{"compound": "NaFe4GeO8", "space_group": "F-43m", "method": "a learned potential, on a structure that the potential relaxed and DFT didn't", "volume by a learned potential, on a structure that it relaxed and DFT didn't [Å³ per atom]": 10.88, "formation energy by a learned potential, on a structure that it relaxed and DFT didn't [eV per atom]": -1.692, "energy above rivals by a learned potential, on a structure that it relaxed and DFT didn't [meV per atom]": 140}
{"compound": "Ba2Fe3As4", "space_group": "Pmmm", "method": "a learned potential, on a structure that the potential relaxed and DFT didn't", "volume by a learned potential, on a structure that it relaxed and DFT didn't [Å³ per atom]": 21.68, "formation energy by a learned potential, on a structure that it relaxed and DFT didn't [eV per atom]": -0.600, "energy above rivals by a learned potential, on a structure that it relaxed and DFT didn't [meV per atom]": 80}